DFT results

Q: What does r2SCAN+rVV10 with HSE06 band edges give for an In atom occupying a Cd lattice site in MgCd$_{4}$S$_{5}$ (space group I-4, #82) (at the chemical potential limit most favorable to the defect)?
A: The midgap formation energy is -0.50 eV.

Task: estimate the r2SCAN with HSE06 band edges result for a F atom occupying an O lattice site in Lu$_{2}$WO$_{6}$ (space group P2$_{1}$2$_{1}$2$_{1}$, #19) (4a position with (x, y, z) = (0.09, 0.84, 0.03)).
Answer: emission FWHM at 300 K for hole capture in charge state 0 0.68 eV

Q: What does r2SCAN+rVV10 give for the K$_{3}$NbS$_{4}$ (001) surface (space group Pnma, #62) (S-terminated, with 2 K beneath)?
A: The surface energy per unit area is 0.32 J/m2.

Q: What does r2SCAN give for the MgMo$_{3}$S$_{4}$ (010) surface (space group P-1, #2) (S-terminated, with S and Mg beneath)?
A: The scalar surface stress ½ Tr f (positive if tensile) is 0.3 N/m.